Calculated properties

SrCd₂H₆ (space group P3̄1m) by PET-OMat-S+D3(BJ) (machine-learned potential) => stiffness matrix element C44 19.82 GPa, Γ-point frequency of the computational cell's topmost phonon branch 1270 cm⁻¹, ν_VRH 0.381, longitudinal wave velocity of the polycrystalline aggregate 3.460 km/s, transverse sound velocity v_t of the polycrystalline aggregate 1.517 km/s, θ_D from elastic constants 212.3 K
HfNbN₂ (space group P6₃/mmc) by DFT (PBEsol) => stiffness matrix element C44 131.3 GPa, ν_VRH 0.297, longitudinal wave velocity of the polycrystalline aggregate 6.597 km/s, transverse sound velocity v_t of the polycrystalline aggregate 3.543 km/s, θ_D from elastic constants 530.9 K
LaAgZn₂ (space group R3̄m) by PET-OMat-S (machine-learned potential) (remark: doubtful: it relaxed to a cell whose proportions differ from the given one's by over 8%) => stiffness matrix element C44 19.01 GPa, ν_VRH 0.386, longitudinal wave velocity of the polycrystalline aggregate 3.138 km/s, transverse sound velocity v_t of the polycrystalline aggregate 1.354 km/s, θ_D from elastic constants 162.6 K
Sr₂CaInN₃ (space group P4/mmm) by SevenNet-l3i5 (machine-learned potential) => stiffness matrix element C44 32.77 GPa, ν_VRH 0.304, longitudinal wave velocity of the polycrystalline aggregate 4.464 km/s, transverse sound velocity v_t of the polycrystalline aggregate 2.369 km/s, θ_D from elastic constants 292.1 K
NaMgBN₂ (space group I4̄m2) by SevenNet-0 (machine-learned potential) => stiffness matrix element C44 5.71 GPa, ν_VRH 0.427, longitudinal wave velocity of the polycrystalline aggregate 6.838 km/s, transverse sound velocity v_t of the polycrystalline aggregate 2.435 km/s, θ_D from elastic constants 332.4 K
CoNiW₂P₄ (space group P3̄m1) by SevenNet-0 (machine-learned potential) => stiffness matrix element C44 87.90 GPa, ν_VRH 0.400, longitudinal wave velocity of the polycrystalline aggregate 4.961 km/s, transverse sound velocity v_t of the polycrystalline aggregate 2.022 km/s, θ_D from elastic constants 286.3 K
Ca₃S₂Te (space group P3̄m1) by PET-OMAD-S+D3(BJ) (machine-learned potential) => stiffness matrix element C44 48.94 GPa, ν_VRH 0.232, longitudinal wave velocity of the polycrystalline aggregate 5.434 km/s, transverse sound velocity v_t of the polycrystalline aggregate 3.210 km/s, θ_D from elastic constants 367.5 K
Cd₃ZnSTe₃ (space group R3m) by Stillinger-Weber (force field) => stiffness matrix element C44 20.59 GPa, ν_VRH 0.296, longitudinal wave velocity of the polycrystalline aggregate 3.751 km/s, transverse sound velocity v_t of the polycrystalline aggregate 2.019 km/s, θ_D from elastic constants 215.7 K
KBaTi₂O₆ (space group Fm3̄m) by DFT (PBEsol) => stiffness matrix element C44 93.36 GPa, maximum local spin moment 0.147 μB, ν_VRH 0.253, longitudinal wave velocity of the polycrystalline aggregate 7.771 km/s, transverse sound velocity v_t of the polycrystalline aggregate 4.468 km/s, θ_D from elastic constants 640.5 K
MgCd₄Se₃Te₂ (space group R3m) by PET-MAD-S 1.6 (machine-learned potential) => stiffness matrix element C44 13.49 GPa, ν_VRH 0.339, longitudinal wave velocity of the polycrystalline aggregate 3.487 km/s, transverse sound velocity v_t of the polycrystalline aggregate 1.719 km/s, θ_D from elastic constants 183.2 K
ordered Sc₀.₈₇₅Ga₀.₁₂₅N (space group I4/mmm) by DFT (PBEsol) => stiffness matrix element C44 164.8 GPa, ν_VRH 0.204, longitudinal wave velocity of the polycrystalline aggregate 9.450 km/s, transverse sound velocity v_t of the polycrystalline aggregate 5.764 km/s, θ_D from elastic constants 853.0 K
CdZn₆Te₇ (space group R3m) by PET-OMAD-S (machine-learned potential) => stiffness matrix element C44 18.88 GPa, ν_VRH 0.305, longitudinal wave velocity of the polycrystalline aggregate 3.624 km/s, transverse sound velocity v_t of the polycrystalline aggregate 1.918 km/s, θ_D from elastic constants 208.1 K
ordered Rb₀.₅K₂.₅P (space group P3m1) by PET-OMat-S+D3(BJ) (machine-learned potential) => stiffness matrix element C44 5.93 GPa, ν_VRH 0.287, longitudinal wave velocity of the polycrystalline aggregate 3.494 km/s, transverse sound velocity v_t of the polycrystalline aggregate 1.910 km/s, θ_D from elastic constants 194.3 K
FrNaHgS₂ (space group I4̄m2) by PET-MAD-S 1.6+D3(BJ) (machine-learned potential) => stiffness matrix element C44 14.06 GPa, ν_VRH 0.252, longitudinal wave velocity of the polycrystalline aggregate 2.841 km/s, transverse sound velocity v_t of the polycrystalline aggregate 1.635 km/s, θ_D from elastic constants 176.5 K
LaPtAu2 (space group I4/mmm) by HSE06 hybrid DFT => stiffness matrix element C44 25.92 GPa
Hf₂Sn₃S₄Se₆ (space group P3m1) by PET-OMat-S+D3(BJ) (machine-learned potential) => stiffness matrix element C44 6.70 GPa, ν_VRH 0.277
YAuCuSi₂ (space group I4̄m2) by PET-OMAD-S (machine-learned potential) => stiffness matrix element C44 67.08 GPa, ν_VRH 0.293, longitudinal wave velocity of the polycrystalline aggregate 4.942 km/s, transverse sound velocity v_t of the polycrystalline aggregate 2.672 km/s, θ_D from elastic constants 348.1 K
Sc₃Pd₂Cu (space group P4/mmm) by DFT (PBEsol) => stiffness matrix element C44 50.26 GPa, unscreened plasma energy averaged over polarisation directions 5.334 eV, ħω_p,ab 5.752 eV, c-axis unscreened plasma energy 4.380 eV, orientation-averaged ρλ product 9.556 10⁻¹⁶ Ω m², basal-plane resistivity scaling figure of merit (ρ_0λ) 8.373 10⁻¹⁶ Ω m²
Rb₃BiF₆ (space group R3) by vdW-DF-cx => stiffness matrix element C44 9.23 GPa, ν_VRH 0.353, longitudinal wave velocity of the polycrystalline aggregate 3.131 km/s, transverse sound velocity v_t of the polycrystalline aggregate 1.493 km/s, θ_D from elastic constants 179.7 K
Cu₂TlAlTe₄ (space group I4̄2m) by PET-OMAD-S+D3(BJ) (machine-learned potential) => stiffness matrix element C44 26.45 GPa, ν_VRH 0.350, longitudinal wave velocity of the polycrystalline aggregate 3.502 km/s, transverse sound velocity v_t of the polycrystalline aggregate 1.683 km/s, θ_D from elastic constants 186.1 K
BaCaZn₂Ga₂ (space group P3̄m1) by PET-OMat-S (machine-learned potential) => stiffness matrix element C44 13.82 GPa, ν_VRH 0.264, longitudinal wave velocity of the polycrystalline aggregate 3.607 km/s, transverse sound velocity v_t of the polycrystalline aggregate 2.042 km/s, θ_D from elastic constants 231.3 K
In₃AlSbAs₃ (space group R3m) by PET-OMat-S (machine-learned potential) => stiffness matrix element C44 22.87 GPa, ν_VRH 0.272, Vickers hardness (empirical model) 3.933 GPa, longitudinal wave velocity of the polycrystalline aggregate 4.077 km/s, transverse sound velocity v_t of the polycrystalline aggregate 2.281 km/s, θ_D from elastic constants 243.9 K
MgZn₂SSe₂ (space group I4̄m2) by PET-OMAD-S (machine-learned potential) => stiffness matrix element C44 27.42 GPa, ν_VRH 0.334, longitudinal wave velocity of the polycrystalline aggregate 4.588 km/s, transverse sound velocity v_t of the polycrystalline aggregate 2.292 km/s, θ_D from elastic constants 271.5 K
Pb₂SnSSe₂ (space group I4mm) by DFT (PBEsol) => stiffness matrix element C44 16.41 GPa, ν_VRH 0.271, longitudinal wave velocity of the polycrystalline aggregate 3.568 km/s, transverse sound velocity v_t of the polycrystalline aggregate 2.001 km/s, θ_D from elastic constants 221.5 K